DFT results

1. PtAl [R-3m]: DFT-PBEsol average DOS within approximately ±0.2 eV of the Fermi level 0.267 states/eV per atom, average band velocity magnitude at E_F 9.868 10⁵ m/s, isotropic shear modulus μ (Hill approximation) 62.20 GPa, VRH Young's modulus 168.4 GPa, second-order elastic constant C11 241.4 GPa, second-order elastic constant C12 159.6 GPa
2. Pd₂Fe₃Rh₂Ir [Fmmm]: DFT (LDA) average DOS within approximately ±0.2 eV of the Fermi level 0.899 states/eV per atom, DOS spin polarization near E_F 2.21 %, largest atomic spin magnetic moment 2.966 Bohr magnetons